DFT results

Task: estimate the LAK + Boltzmann transport with a constant mean free path result for NbS [P-6m2, hexagonal] (relaxed using the r2SCAN functional) (remark: not checked against measurements).
Answer: orbital MR (B ⊥ I, Bλ = 100 T nm, three-axis average) 0.38 %, orbital MR (B ⊥ I, Bλ = 1000 T nm, three-axis average) 17 %, orbital Δρ_∥/ρ_0 averaged over three axes at Bℓ = 100 T·nm 0.21 % and orbital Δρ_∥/ρ_0 averaged over three axes at Bℓ = 1000 T·nm 11 %